| Crystal | Space group | Case | Method | Remark | Isotropic hyperfine parameter a for ²⁷Al [MHz] | ²⁷Al dipolar hyperfine coupling b (A∥ = a_iso + 2b) [MHz] |
|---|---|---|---|---|---|---|
| wurtzite aluminum nitride | - | Be_{Al}–H_{i} complex, charge -1, spin 1/2, about Cs symmetry, nucleus: Al with 4 N at 1.90 to 1.92 Å and 1 H at 2.05 Å, 2.05 Å from the atom with the most spin | HSE06 | this charge is never the stable one; the isotropic part lacks core polarization | -13.0 | 1.62 |
| alpha-aluminium oxide | R-3c | Mg_{Al}–Y_{Al} complex, charge +1, spin 1, about C1 symmetry, nucleus: Al with 6 O at 1.83 to 2.01 Å, 1.88 Å from the atom with the most spin | PBEsol on HSE06 geometries | the isotropic part lacks core polarization | -9.04 | 0.32 |